Computed values

[G₀W₀@r2SCAN] AsGa2Sb (#33), start: r²SCAN, carriers: holes: hole mass mh at the G_0W_0 level (min. over directions) = 0.19 m0, mh* (G0W0, heaviest direction) = 0.79 m0, assured DOS mass md* for holes from G₀W₀ = 0.28 m0, G0W0 Fermi surface complexity factor for holes = 1.0, assured G₀W₀ valence-band complexity factor = 1.0
[G₀W₀@r2SCAN] Sr3SnSe2S2 (Cm), start: r²SCAN, carriers: holes: hole mass mh at the G_0W_0 level (min. over directions) = 0.15 m0, mh* (G0W0, heaviest direction) = 0.42 m0, assured DOS mass md* for holes from G₀W₀ = 0.20 m0, G0W0 Fermi surface complexity factor for holes = 1.0, assured G₀W₀ valence-band complexity factor = 1.0
[G₀W₀@r2SCAN] Ca3YGe2SbTeO14 (Pmna), start: r²SCAN, carriers: holes: hole mass mh at the G_0W_0 level (min. over directions) = 1.62 m0, mh* (G0W0, heaviest direction) = 5.40 m0, assured DOS mass md* for holes from G₀W₀ = 2.98 m0, G0W0 Fermi surface complexity factor for holes = 2.0, assured G₀W₀ valence-band complexity factor = 1.9
[G₀W₀@r2SCAN] GeScSe3 (#148), start: r²SCAN, carriers: holes: hole mass mh at the G_0W_0 level (min. over directions) = 1.11 m0, mh* (G0W0, heaviest direction) = 2.00 m0, assured DOS mass md* for holes from G₀W₀ = 1.10 m0, G0W0 Fermi surface complexity factor for holes = 2.3, assured G₀W₀ valence-band complexity factor = 1.7